Computed values

formula  case  functional  remark  result
low-cristobalite SiO2(101) carrying 4.9 single (Q³) SiOH groups per 100 Å²  reaction O-Si(SiCl3)Cl2* + H2O + NH3 → O-Si(SiCl3)Cl(OH)* + NH3·HCl (co-reactant's ligand exchange; following O-H* + Si2Cl6 → O-Si(SiCl3)Cl2* + HCl; the grafted Si is bonded to one O of the surface; SiCl3 = trichlorosilyl), 1.63 nm² cell  transition-state theory on HSE06-D3(BJ)//r2SCAN+rVV10 with a ωB97M-V cluster correction  r2SCAN+rVV10 missed its lab check on barriers; the products lie above the transition state  log_10 k(100 °C) for barrier crossing by the adsorbed reactant (k in s⁻¹) 10.0; log_10 k(200 °C) for barrier crossing by the adsorbed reactant (k in s⁻¹) 10.5; log_10 k(300 °C) for barrier crossing by the adsorbed reactant (k in s⁻¹) 10.8; log_10 k(400 °C) for barrier crossing by the adsorbed reactant (k in s⁻¹) 11.0
Cl-doped Σ9 (221)[1-10] symmetric tilt grain boundary in bcc W  substituting for W, 1.11 solute atoms per nm²  PBEsol + Landauer transport  the same calculation in r2SCAN missed its lab check on pure metals' clean boundaries; may not be converged  ΔRA relative to the clean boundary 0.13 fΩ m²; resistance-area product 1.80 fΩ m²; mean electron reflectivity 62.3 %; ballistic Landauer conductance per unit area 0.3454 ×10¹⁵ S/m²
a shorted capacitor of polar (Pca21) ZrO2 (001) between W(110) electrodes  8 cation planes thick, bcc W strained to fit the film, abrupt single-domain model, polarization counted from cubic fluorite, with 1/2 F added for each outermost cation at its top interface, polarized away from the top interface, planes counted from the interface that the polarization points away from  r2SCAN+rVV10  not checked against measurements  out-of-plane polar cation–anion displacement in cation layer 2 0.30 Å; out-of-plane polar cation–anion displacement in cation layer 3 0.32 Å; out-of-plane polar cation–anion displacement in cation layer 4 0.32 Å; out-of-plane polar cation–anion displacement in cation layer 5 0.32 Å; out-of-plane polar cation–anion displacement in cation layer 6 0.33 Å; out-of-plane polar cation–anion displacement in cation layer 7 0.33 Å
the reaction SiHCl3* → SiHCl2* + Cl* on Si-terminated tetragonal MoSi2(112) precovered with 2.4 (CH3)3CN per nm²  1.65 nm² cell  harmonic transition-state theory on optB88-vdW//rev-vdW-DF2  the same calculation in rev-vdW-DF2 missed its lab check on clean surfaces' barriers; the layer rearranges into a higher form than its reference, and a lower one may exist; the barrier may be too low, as DFT didn't follow the whole path  log10 of the site-normalized backward rate constant in s⁻¹ at unit coverages, 300 °C -8.3